amorphous In-Ga-Zn oxide (In:Ga:Zn = 2:1:1), Zn atom (bonded to 4 O; 2.72 Å from the defect) at an O vacancy holding one H (charge -1; as H on metal; the missing O was bonded to 2 In and 1 Ga; nearest metals In at 1.9 Å, Ga at 2.1 Å, In at 2.3 Å, Zn at 2.7 Å and Zn at 3.2 Å) by r²SCAN (remark: not checked against measurements; a learned potential made the glass; it may ionize in a larger cell; metals trap two of the electrons, and in HSE06 such forms are almost never as stable as charge +1; without the cell's charged background, about 0.2 eV higher per unit of positive charge; with the core hole its sign may differ) → initial-state Zn 1s binding-energy shift (relative to its element's mean in the defect-free film) -0.21 eV, initial-state Zn 1s binding-energy shift (relative to the same atom without the defect) -0.20 eV
amorphous In-Zn oxide (In:Zn = 1:3), Zn atom (bonded to 4 O; 2.84 Å from the defect) at an O vacancy holding two H (charge +2; as one H on metal and a hydroxyl; the missing O was bonded to 3 In and 1 Zn; nearest metals Zn at 2.1 Å, In at 2.1 Å, In at 2.2 Å, In at 2.7 Å and Zn at 2.8 Å) by r²SCAN (remark: not checked against measurements; a learned potential made the glass; without the cell's charged background, about 0.2 eV higher per unit of positive charge; with the core hole its sign may differ) → initial-state Zn 1s binding-energy shift (relative to its element's mean in the defect-free film) 0.17 eV, initial-state Zn 1s binding-energy shift (relative to the same atom without the defect) -0.29 eV
amorphous InGaZnO_x (In/Ga/Zn molar ratio 1/1/2), Zn atom (bonded to 4 O; 3.13 Å from the defect) at an O vacancy holding one H (charge +1; as H on metal; the missing O was bonded to 1 Ga and 2 Zn; nearest metals Zn at 1.7 Å, Zn at 1.8 Å, Ga at 2.6 Å, Zn at 3.1 Å and Ga at 3.2 Å) by r²SCAN (remark: not checked against measurements; a learned potential made the glass; without the cell's charged background, about 0.2 eV higher per unit of positive charge; with the core hole its sign may differ) → initial-state Zn 1s binding-energy shift (relative to its element's mean in the defect-free film) -0.05 eV, initial-state Zn 1s binding-energy shift (relative to the same atom without the defect) -0.05 eV
InGaZnO4 in the amorphous phase, Zn atom (bonded to 4 O; to 5 O without the defect; 2.49 Å from the defect) at an O vacancy holding one H (charge +1; as H on metal; the missing O was bonded to 2 In and 2 Zn; nearest metals Zn at 1.9 Å, In at 2.0 Å, In at 2.4 Å, Zn at 2.5 Å and Zn at 3.8 Å) by r²SCAN (remark: not checked against measurements; a learned potential made the glass; without the cell's charged background, about 0.2 eV higher per unit of positive charge; with the core hole its sign may differ) → initial-state Zn 1s binding-energy shift (relative to its element's mean in the defect-free film) 0.49 eV, initial-state Zn 1s binding-energy shift (relative to the same atom without the defect) 0.55 eV
amorphous InGaZnO_x (In/Ga/Zn molar ratio 3/1/2), Zn atom (bonded to 4 O; 3.47 Å from the defect) at an O vacancy holding one H (charge +1; as H on metal; the missing O was bonded to 2 In and 2 Zn; nearest metals Zn at 1.8 Å, In at 2.1 Å, In at 2.5 Å, Zn at 2.6 Å and In at 3.1 Å) by r²SCAN (remark: not checked against measurements; a learned potential made the glass; without the cell's charged background, about 0.2 eV higher per unit of positive charge; with the core hole its sign may differ) → initial-state Zn 1s binding-energy shift (relative to its element's mean in the defect-free film) 0.09 eV, initial-state Zn 1s binding-energy shift (relative to the same atom without the defect) -0.03 eV
amorphous In-Ga-Zn oxide (In:Ga:Zn = 1:3:6), Zn atom (bonded to 4 O; 3.15 Å from the defect) at an O vacancy holding one H (charge -1; as H on metal; the missing O was bonded to 1 In and 2 Zn; nearest metals Zn at 1.8 Å, In at 2.1 Å, Zn at 2.8 Å, Zn at 2.8 Å and Zn at 3.0 Å) by r²SCAN (remark: not checked against measurements; a learned potential made the glass; it may ionize in a larger cell; metals trap two of the electrons, and in HSE06 such forms are almost never as stable as charge +1; without the cell's charged background, about 0.2 eV higher per unit of positive charge; with the core hole its sign may differ) → initial-state Zn 1s binding-energy shift (relative to its element's mean in the defect-free film) 0.14 eV, initial-state Zn 1s binding-energy shift (relative to the same atom without the defect) -0.04 eV
amorphous InGaZnO_x (In/Ga/Zn molar ratio 2/1/3), Zn atom (bonded to 4 O; to 5 O without the defect; 2.26 Å from the defect) at an O vacancy holding two H (charge +2; as one H on metal and a hydroxyl; the missing O was bonded to 1 In and 2 Zn; nearest metals Zn at 1.9 Å, In at 2.2 Å, Zn at 2.4 Å, In at 3.1 Å and Zn at 3.6 Å) by r²SCAN (remark: not checked against measurements; a learned potential made the glass; without the cell's charged background, about 0.2 eV higher per unit of positive charge; with the core hole its sign may differ) → initial-state Zn 1s binding-energy shift (relative to its element's mean in the defect-free film) 0.09 eV, initial-state Zn 1s binding-energy shift (relative to the same atom without the defect) 0.86 eV
amorphous InGaZnO_x (In/Ga/Zn molar ratio 1/1/4), Zn atom (bonded to 4 O; 3.60 Å from the defect) at an O vacancy (charge 0; the missing O was bonded to 2 Ga and 1 Zn; nearest metals Ga at 1.4 Å, Ga at 1.6 Å, Zn at 1.7 Å, Ga at 3.1 Å and Ga at 3.5 Å) by r²SCAN (remark: not checked against measurements; a learned potential made the glass; with the core hole its sign may differ) → initial-state Zn 1s binding-energy shift (relative to its element's mean in the defect-free film) -0.05 eV, initial-state Zn 1s binding-energy shift (relative to the same atom without the defect) 0.02 eV